Simulation summary

We ran a dielectric-dependent hybrid with spin–orbit coupling on the junction between Sr0.5Ba0.5TiO3 and YInO3, coherently strained to (001)-oriented Sr0.5Ba0.5TiO3 (remark: this method failed a lab check: barrier for electrons) and found that its electron barrier from Sr0.5Ba0.5TiO3 into YInO3 is 1.371 eV.
We ran r2SCAN+rVV10 on a film of TiC(100) on WTe2(001) and found that its ideal work of separation is 0.54 J/m², its minimum interfacial distance is 2.95 Å and its work function of TiC minus that of WTe2 is -0.10 eV.
We ran HSE06 with spin–orbit coupling on the junction between Sn0.09375Ge0.90625 and Ge0.8125Si0.1875, coherently strained to (001)-oriented Ge and found that its electron barrier from Sn0.09375Ge0.90625 into Ge0.8125Si0.1875 is 0.049 eV, its hole barrier from Sn0.09375Ge0.90625 into Ge0.8125Si0.1875 is 0.316 eV, its theoretical band gap of Sn0.09375Ge0.90625 is 0.459 eV and its theoretical band gap of Ge0.8125Si0.1875 is 0.824 eV.
We ran r2SCAN+rVV10 with HSE06 band edges on NiSi(001) on InNbO4(010) (remark: this method failed a lab check: a barrier's change between two metals on one substrate) and found that its φBn is 0.35 eV and its φBp is 4.52 eV.